compound	space group	functional	formation enthalpy [eV atom⁻¹]
Ac6NpO12	R-3	r2SCAN+U	-3.66
CaCu6Zn6	Immm, No. 71	r²SCAN	-0.15
Fr2MnVS4	C2/c, No. 15	r2SCAN+rVV10	-1.32
ordered LaHf0.5Zr0.5P2	P2/m, No. 10	r²SCAN	-1.63